First-principles data

first intermediate of Si–Ge bond scission in SiH2(GeH3)-GeH3 (SiGe cluster model) by aqueous OH⁻, 4 further explicit waters, etchant at 1 mol/L, associative path; at this point: adduct
functional: ωB97M-V/SMD//B3LYP-D4
WBI of the Si–Ge bond to the leaving group: 0.62
IAO partial charge of the central Si: 0.65 e
IAO partial charge of the leaving germanium atom: -0.09 e
new-bond Si–O Wiberg index: 0.45

first intermediate of hydrolysis of the Si-Ge bond of the SiGe cluster model SiF3-Ge(SiH3)3 in water, 3 further explicit waters, in pure water, associative path; at this point: adduct
functional: ωB97M-V/SMD//B3LYP-D4
WBI of the Si–Ge bond to the leaving group: 0.84
IAO partial charge of the central Si: 1.72 e
IAO partial charge of the leaving germanium atom: -0.39 e
new-bond Si–O Wiberg index: 0.67